harmonic transition-state theory on RPBE//rev-vdW-DF2 gives the reaction TiF4* + SiH3* → TiF3* + SiH3F* on Si-terminated C49-TiSi2(021) (axes a < c < b) (remark: the surface itself rearranges; only an estimate, as no saddle converged; further bonds break past the saddle) a log10 of the backward rate constant in s⁻¹ (300 °C, per site at unit coverages) of 9.9.
harmonic transition-state theory on r2SCAN+rVV10//rev-vdW-DF2 predicts that the reaction Ti(CH3CH(CH3)O)4* → Ti(CH3CH(CH3)O)3(CH3C(CH3)O)* + H* on Al-terminated Al3Ti(110) (remark: the same calculation in rev-vdW-DF2 missed its lab check on barriers; a lower minimum than the products' lies just after the saddle) has a log10 of the backward rate constant in s⁻¹ (300 °C, per site at unit coverages) of 3.3.
harmonic transition-state theory on r2SCAN+rVV10//rev-vdW-DF2 gives the reaction MoO2Cl2* + Si* → MoO2Cl* + SiCl* on Mo(111) (remark: the same calculation in rev-vdW-DF2 missed its lab check on barriers; a lower minimum than the products' lies just after the saddle) a log10 of the backward rate constant in s⁻¹ (300 °C, per site at unit coverages) of 13.1.
harmonic transition-state theory on rev-vdW-DF2 predicts that the reaction RuCl4* + AlH3* → AlH3Cl* + RuCl3* on Al-terminated RuAl(100) (remark: this method missed its lab check on barriers; a bond is so stretched that an adsorbate may be little more than its pieces) has a log10 of the backward rate constant in s⁻¹ (300 °C, per site at unit coverages) of 1.3.
harmonic transition-state theory on optB88-vdW//rev-vdW-DF2 predicts that the reaction RhO(Cp)* → Rh(Cp)* + O* on Rh(211) (remark: the same calculation in rev-vdW-DF2 missed its lab check on barriers; the barrier may be far too high, as the path may not begin at the reactant's lowest pose) has a log10 of the backward rate constant in s⁻¹ (300 °C, per site at unit coverages) of 7.9.
harmonic transition-state theory on r2SCAN+rVV10//rev-vdW-DF2 gives the reaction AlH(Me-amd)* → Al(Me-amd)* + H* on Al/Co-terminated CoAl(110) (Me-amd: N,N'-dimethylacetamidinate) (remark: the same calculation in rev-vdW-DF2 missed its lab check on barriers; the slab's lower magnetic state isn't used) a log10 of the backward rate constant in s⁻¹ (300 °C, per site at unit coverages) of 12.5.
harmonic transition-state theory on optB88-vdW//rev-vdW-DF2 predicts that the reaction Cu(C2H5)* + H* → Cu* + C2H6* on Al-terminated θ-CuAl2(001) (remark: the same calculation in rev-vdW-DF2 missed its lab check on barriers; the surface itself rearranges) has a log10 of the backward rate constant in s⁻¹ (300 °C, per site at unit coverages) of 2.5.
harmonic transition-state theory on rev-vdW-DF2 gives the reaction SiH2N(CH3)2* → N(CH3)2* + SiH2* on Si-terminated hexagonal MoSi2(10-11) (remark: this method missed its lab check on barriers; further bonds break past the saddle) a log10 of the backward rate constant in s⁻¹ (300 °C, per site at unit coverages) of 8.6.
harmonic transition-state theory on RPBE//rev-vdW-DF2 predicts that the reaction cyclo[CH(SiI)CHCHCHCH]* → cyclo[CH(Si)CHCHCHCH]* + I* on Si-terminated TaSi<sub>2</sub>(10-12) (remark: the surface itself rearranges; the barrier may be too low, as DFT didn't follow the whole path) has a log10 of the backward rate constant in s⁻¹ (300 °C, per site at unit coverages) of 5.3.
harmonic transition-state theory on RPBE//rev-vdW-DF2 gives ring opening of adsorbed cyclo[CCCHCHCH] to adsorbed CHCHCHCC on Si-terminated NbSi<sub>2</sub>(10-12) a log10 of the backward rate constant in s⁻¹ (300 °C) of 0.8.
harmonic transition-state theory on optB88-vdW//rev-vdW-DF2 gives the reaction Ru(PF3)2* → Ru(PF3)* + PF3* on Ru(0001) (remark: the same calculation in rev-vdW-DF2 missed its lab check on barriers; a bond is so stretched that an adsorbate may be little more than its pieces; a ligand is bound by another atom than usual; an earlier saddle may be higher) a log10 of the backward rate constant in s⁻¹ (300 °C, per site at unit coverages) of 4.5.
harmonic transition-state theory on rev-vdW-DF2 gives the surface reaction Cl<sub>2</sub>* → 2 Cl* over the Si-terminated (111) plane of CoSi<sub>2</sub> (remark: this method missed its lab check on barriers; no saddle, as the path falls straight to the products; a reactant or product has no intact minimum) a log10 of the backward rate constant in s⁻¹ (300 °C, per site at unit coverages) of -14.2.